Computed values

GGA-PBEsol run on ScNb2Mn3 [P4/mmm], at 2 GPa finished: average volume per atom = 14.1 A^3/atom
r2SCAN+D3(BJ) run on InSe (indium monoselenide) [C2/m, no. 12], +1.5% isotropic strain within the (100) plane (remark: doubtful: it relaxed to a cell whose proportions differ from the given one's by over 8%) finished: average volume per atom = 27.5 A^3/atom
HSE run on Ti₃RhZn₂ [P4mm, no. 99] finished: average volume per atom = 15.3 A^3/atom
GGA-PBEsol run on CsAgCaH4 [I4mm] finished: average volume per atom = 19.0 A^3/atom